Calculated properties

compound  space group  theory  remark  ΔH_f [eV per atom]
Nb₄CoNi₅Al₂ intermetallic  Amm2  HSE06  -  -0.2
WCo₂Al intermetallic  P4/mmm  HSE06  doubtful: it includes the strain energy of another functional's geometry  0.0
MgTl2SiTe2Se2  C2  r²SCAN  -  -0.6
TaW5Pt2  P-4m2  PET-OMAD-S (machine-learned potential)  -  -0.1